Computed values

We ran r2SCAN meta-GGA on cubic BCu₂Pt₆ (space group Fm3̄m) and found that its mean Pt Bader volume is 16.7 Å3, its mean Cu Bader volume is 10.8 Å3 and its mean B Bader volume is 4.5 Å3. We ran r2SCAN meta-GGA on tetragonal MnNiScSi₂ (space group I4̄m2) and found that its ρλ along the worst axis is 35.8 ×10⁻¹⁶ Ω m². When monoclinic BS₃Tl (space group Cc) is calculated with HSE06 hybrid DFT, the calculated bandgap energy is 2.55 eV. When monoclinic F₂H₄MnN₂ (space group C2/m) is calculated with HSE06 hybrid DFT, the calculated bandgap energy is 3.12 eV. When hexagonal CuGaMg₃RhY₃ (space group P6̄) is calculated with r2SCAN meta-GGA, the EFG V_zz (Rh) is 11.0 ×10²¹ V/m², the asymmetry parameter of the electric field gradient at Rh is 0.00, the EFG V_zz (Cu) is 1.82 ×10²¹ V/m², the asymmetry parameter of the electric field gradient at Cu is 0.00, the abs(C_Q) for Cu is 9.70 MHz and the highest nuclear quadrupole resonance frequency of copper is 4.85 MHz. When IrPtZn6 (space group Pmm2) is calculated with r2SCAN meta-GGA, the bare Drude plasma energy is 5.62 eV, the unscreened plasma energy (minimum over polarisation directions) is 4.06 eV, the lowest plasmon frequency is 16.13 eV, the quasi-static Q_LSPR (−ε_1/ε_2) at 633 nm is 0.43, the solar-weighted absorptance of an optically thick sample is 36 % and the VLT (10 nm film) is 27 %. We ran r2SCAN meta-GGA on monoclinic Ag₂CuKSe₂ (space group C2/m) and found that its n(K 3p) per atom summed over filled states is 6.0, its VBM-referenced center of mass of the occupied K 3p partial DOS is -14.70 eV, its n(Ag 4d) per atom summed over filled states is 9.8, its VBM-referenced center of mass of the occupied Ag 4d partial DOS is -4.66 eV, its n(Cu 3d) per atom summed over filled states is 9.8 and its VBM-referenced center of mass of the occupied Cu 3d partial DOS is -2.19 eV. We ran r2SCAN meta-GGA on trigonal CaCu₂SrZn₂ (space group P3̄m1) and found that its plasma frequency ω_p is 5.64 eV, its Fermi velocity v_F (rms) is 7.24 ×10⁵ m/s, its electrical resistivity times electron MFP is 12.2 ×10⁻¹⁶ Ω m², its minimum plasma frequency is 3.68 eV, its ω_p,max is 6.40 eV and its ρλ along the most favorable axis is 9.61 ×10⁻¹⁶ Ω m². When orthorhombic AgK₂NbS₄ (space group Fddd) is calculated with r2SCAN+rVV10, the VBM-referenced center of mass of the occupied S 3p partial DOS is -2.43 eV. We ran r2SCAN+rVV10 on monoclinic C₆H₆LiNO₄ (space group P2₁/c) and found that its valence-band density-of-states effective mass is 6.1 m_e, its N_v at 300 K is 3.7e+20 cm^-3 and its energy offset between the first and second valence bands is 0.00 eV. We ran r2SCAN meta-GGA on high-temperature BLaO₃ and found that its second-order elastic constant C44 is 26.5 GPa, its second-order elastic constant C55 is 39.2 GPa, its second-order elastic constant C66 is 65.9 GPa, its second-order elastic constant C15 is 24.8 GPa, its second-order elastic constant C25 is 11.1 GPa and its second-order elastic constant C35 is 33.3 GPa. When trigonal C₂S₂ScTi₃ (space group P3m1) is calculated with r2SCAN meta-GGA (remark: metallic, and in good metals electrons carry most of the heat), the bulk-to-shear modulus ratio is 1.31, the longitudinal wave velocity is 8.93 km s⁻¹, the v_t is 5.50 km s⁻¹, the average sound speed v_avg is 6.06 km s⁻¹, the T_Debye is 766 K and the minimum lattice thermal conductivity is 2.0 W/mK. When Ag2CoF4 (space group Pbca) is calculated with HSE06 hybrid DFT, the size of the largest magnetic moment inside any cobalt atomic sphere is 2.64 Bohr magnetons. When In2WO4 (space group P-3m1) is calculated with r2SCAN+U, the EFG V_zz (W) is -0.58 ×10²¹ V/m² and the asymmetry parameter of the electric field gradient at W is 0.00. We ran r2SCAN meta-GGA on rhombohedral BaO₃Ti (space group R3m) and found that its abs(C_Q) for Ti is 7.96 MHz, its highest nuclear quadrupole resonance frequency of titanium is 1.71 MHz, its EFG V_zz (O) is 2.50 ×10²¹ V/m², its asymmetry parameter of the electric field gradient at O is 0.05, its abs(C_Q) for O is 1.55 MHz and its highest nuclear quadrupole resonance frequency of oxygen is 0.463 MHz. When rhombohedral BiSn₃Te₄ (space group R3̄m) is calculated with r2SCAN+rVV10, the average volume per atom is 31.8 Å³/atom. We ran r2SCAN meta-GGA on MgZnS2 (space group P3m1) and found that its d_NN(Zn–S) is 2.34 Å and its d_NN(Mg–S) is 2.41 Å. When rhombohedral B₆Fe₁₂Nd (space group R3̄m) is calculated with r2SCAN meta-GGA, the d_NN(Fe–B) is 2.07 Å and the d_NN(Nd–B) is 3.04 Å. We ran r2SCAN with spin–orbit coupling on tetragonal Br₂Cl₄Rb₂Th (space group I4/mmm) and found that its hole-band spin splitting is 0.00 meV, its linear spin-splitting coefficient for holes is 0.00 eV Å, its conduction band spin-splitting energy is 0.00 meV and its conduction-band spin-splitting coefficient α is 0.00 eV Å. We ran r2SCAN shifted to the HSE06 gap on trigonal CaO₆TeZr (space group P3̄1c) and found that its RI (long-wavelength limit) is 1.86, its optical dielectric constant is 3.46, its refractive index at a wavelength of 589 nm is 1.89, its static electronic birefringence is 0.116, its Δn(589 nm) is 0.125 and its ν_d is 42. When orthorhombic InNSr₂ (space group Cmcm) is calculated with r2SCAN+rVV10, the ρλ along the worst axis is 209 ×10⁻¹⁶ Ω m². We ran r2SCAN meta-GGA on tetragonal B₂GaRu₅Zr₂ (space group P4/mbm) and found that its mean Zr Bader volume is 12.2 Å3, its mean Ru Bader volume is 16.2 Å3, its mean Ga Bader volume is 12.3 Å3 and its mean B Bader volume is 7.7 Å3. When orthorhombic Ag₂Au₄Sn (space group Cmmm) is calculated with r2SCAN meta-GGA, the n(Ag 4d) per atom summed over filled states is 9.9, the centre of gravity of the occupied Ag 4d states with respect to the Fermi energy is -4.63 eV, the n(Au 5d) per atom summed over filled states is 9.7, the centre of gravity of the occupied Au 5d states with respect to the Fermi energy is -4.36 eV, the n(Sn 5s) per atom summed over filled states is 1.7 and the centre of gravity of the occupied Sn 5s states with respect to the Fermi energy is -7.36 eV. We ran r2SCAN meta-GGA on orthorhombic Ca₃In₂Sn (space group Cmmm) and found that its ΔH_f is -0.62 eV/atom.